[DFT-r2SCAN] tetragonal LiSbSe2 (I4_1/amd), +1.5% isotropic strain within the (100) plane (remark: doubtful): longest center-to-vertex distance in the Se coordination polyhedron = 2.991 Å
[DFT-PBEsol] GeCSe4 (C2/m), at 6 GPa: longest center-to-vertex distance in the Se coordination polyhedron = 2.608 Å, relative change in volume ΔV/V0 = -23.72 %
[DFT-PBEsol] orthorhombic BaZrPb2Se7 (Imma), under 3 GPa pressure: longest center-to-vertex distance in the Se coordination polyhedron = 3.143 Å, relative change in volume ΔV/V0 = -6.429 %
[DFT-r2SCAN] monoclinic ordered CdS0.5Se0.25Te0.25 (Cm), -1% isotropic strain within the (001) plane: longest center-to-vertex distance in the Se coordination polyhedron = 2.689 Å, lattice strain perpendicular to the (001) planes = 1.184 %
[rev-vdW-DF2] monoclinic MoTiSe3Te (P2_1/m), +1% axial strain in the [100] direction: longest center-to-vertex distance in the Se coordination polyhedron = 2.587 Å, strain averaged over the two transverse directions = -0.343 %
[DFT-PBEsol] Cd3SeTe2 (Imm2): longest center-to-vertex distance in the Se coordination polyhedron = 2.672 Å
[rev-vdW-DF2] orthorhombic ordered Sn0.5Ge0.5Se (Pmn2_1), +2.4% isotropic strain within the (010) plane: longest center-to-vertex distance in the Se coordination polyhedron = 2.817 Å, lattice strain perpendicular to the (010) planes = -1.247 %
[DFT-PBEsol] MgCd3S2Se2 (Amm2): longest center-to-vertex distance in the Se coordination polyhedron = 2.617 Å
[DFT-r2SCAN] orthorhombic Cu2GeSe3 (Imm2), +1% biaxial strain in the (001) plane: longest center-to-vertex distance in the Se coordination polyhedron = 2.511 Å
[DFT-PBE] orthorhombic GeSc2SeTe3 (Imm2), +3% isotropic strain within the (100) plane: longest center-to-vertex distance in the Se coordination polyhedron = 2.889 Å, lattice strain perpendicular to the (100) planes = -0.668 %
[DFT-PBE] monoclinic TeSe5 (C2), under 1.5 GPa pressure: longest center-to-vertex distance in the Se coordination polyhedron = 2.665 Å, relative change in volume ΔV/V0 = -10.65 %
[PBE+D3(BJ)] monoclinic ordered W0.5Mo0.5S1.75Se0.25 (Pm), -1% isotropic strain within the (001) plane: longest center-to-vertex distance in the Se coordination polyhedron = 2.519 Å, lattice strain perpendicular to the (001) planes = 0.538 %
[DFT-PBEsol] orthorhombic ordered Mg0.5Zn0.5Se0.5Te0.5 (Pmm2), +1.5% isotropic strain within the (001) plane: longest center-to-vertex distance in the Se coordination polyhedron = 2.585 Å, lattice strain perpendicular to the (001) planes = -1.919 %
[PBE+D3(BJ)] monoclinic PdNb2S3Se3 (Cm), +1.6% axial strain in the [010] direction: longest center-to-vertex distance in the Se coordination polyhedron = 2.730 Å, strain averaged over the two transverse directions = -0.275 %
[PBE+D3(BJ)] monoclinic ordered MoSe0.25S1.75 (Cm), +1.5% isotropic strain within the (001) plane: longest center-to-vertex distance in the Se coordination polyhedron = 2.529 Å, lattice strain perpendicular to the (001) planes = -0.569 %
[DFT-PBE] Mg4SeTe3 (Cm), +1.5% biaxial strain in the (001) plane: longest center-to-vertex distance in the Se coordination polyhedron = 2.683 Å, lattice strain perpendicular to the (001) planes = -1.699 %
[rev-vdW-DF2] orthorhombic ordered ZnS0.25Se0.75 (Pmm2), under 2 GPa pressure: longest center-to-vertex distance in the Se coordination polyhedron = 2.602 Å, relative change in volume ΔV/V0 = -5.365 %
[DFT-PBEsol] In6Se7 (P21/m), at 1.5 GPa: longest center-to-vertex distance in the Se coordination polyhedron = 3.063 Å, relative change in volume ΔV/V0 = -3.333 %
[PBE+D3(BJ)] ZrSSe (C2/m), +0.75% uniaxial strain along [010]: longest center-to-vertex distance in the Se coordination polyhedron = 2.703 Å, strain averaged over the two transverse directions = -0.132 %
[r²SCAN+D3(BJ)] orthorhombic NbW3Se8 (Pmm2), -1% axial strain in the [100] direction: longest center-to-vertex distance in the Se coordination polyhedron = 2.589 Å, strain averaged over the two transverse directions = 0.189 %
[rev-vdW-DF2] orthorhombic ordered GeS0.5Se0.5 (Pmn2_1), +2.4% isotropic strain within the (010) plane: longest center-to-vertex distance in the Se coordination polyhedron = 2.604 Å, lattice strain perpendicular to the (010) planes = -1.065 %
[PBE+D3(BJ)] HfSSe (P2/m), +1.5% biaxial strain in the (100) plane: longest center-to-vertex distance in the Se coordination polyhedron = 2.672 Å, lattice strain perpendicular to the (100) planes = -0.602 %
[DFT-PBE] beta-Ga2Se3, -1% isotropic strain within the (100) plane: longest center-to-vertex distance in the Se coordination polyhedron = 2.509 Å, lattice strain perpendicular to the (100) planes = 0.373 %
[DFT-PBEsol] Pb6S5Se (C2/m), at 2 GPa: longest center-to-vertex distance in the Se coordination polyhedron = 2.992 Å, relative change in volume ΔV/V0 = -3.091 %
[DFT-PBEsol] orthorhombic ZnSeO3 (Pbca): longest center-to-vertex distance in the Se coordination polyhedron = 1.758 Å
[DFT-PBE] monoclinic Cr3Se4, -2% axial strain in the [010] direction: longest center-to-vertex distance in the Se coordination polyhedron = 2.642 Å, strain averaged over the two transverse directions = 0.561 %
[r²SCAN+D3(BJ)] monoclinic ordered WSe0.5Te1.5 (Pm), +3% axial strain in the [010] direction: longest center-to-vertex distance in the Se coordination polyhedron = 2.693 Å, strain averaged over the two transverse directions = -1.034 %
[rev-vdW-DF2] monoclinic Sn3S2Se (C2/m), +1% axial strain in the [001] direction: longest center-to-vertex distance in the Se coordination polyhedron = 3.029 Å, strain averaged over the two transverse directions = -0.304 %
[DFT-r2SCAN] orthorhombic ordered PbS0.25Se0.25Te0.5 (Pmm2), -1.6% isotropic strain within the (010) plane: longest center-to-vertex distance in the Se coordination polyhedron = 3.191 Å
[DFT-r2SCAN] monoclinic ordered In0.5Ga0.5AlSe3 (Cm), +2.4% isotropic strain within the (001) plane: longest center-to-vertex distance in the Se coordination polyhedron = 2.726 Å, lattice strain perpendicular to the (001) planes = -0.672 %
[DFT-r2SCAN] monoclinic ordered CdS0.25Se0.5Te0.25 (Pm), -2% isotropic strain within the (001) plane: longest center-to-vertex distance in the Se coordination polyhedron = 2.692 Å, lattice strain perpendicular to the (001) planes = 2.234 %
[DFT-PBE] monoclinic ordered CdS0.75Se0.25 (Cm), under 4 GPa pressure: longest center-to-vertex distance in the Se coordination polyhedron = 2.612 Å, relative change in volume ΔV/V0 = -6.481 %